PBEsol on HSE06 geometries run on HfO2 [Pca21], Zr on Hf's site next to a vacancy of O, charge -1, spin 1/2, on the O site with 4 Hf at a mean 2.18 Å, about C1 symmetry (remark: the electron may be partly the host's own) finished: total net spin on hafnium atoms = 0.39 electrons, total net spin on oxygen atoms = 0.29 electrons, total net spin on zirconium atoms = 0.33 electrons